OsAl intermetallic [Pm-3m, cubic], free-standing [111] nanowire (d = 0.57 nm), 10 atoms per unit cell, composition Al<sub>5</sub>Os<sub>5</sub> | r2SCAN meta-GGA (remark: partly reconstructed from the ideal cut; magnetic here, unlike the bulk, perhaps spuriously) | average change in bond distances from the unrelaxed bulk cut to the optimized geometry 0.9 % | greatest width of the nanowire between atomic centres 4.8 Å
interstitial O hopping along the Σ3 (112)[1-10] symmetric tilt grain boundary in RuAl with the CsCl structure | DFT (PBEsol) (remark: not checked against measurements) | segregation energy referenced to the identical defect in bulk RuAl (negative values favor segregation) -0.58 eV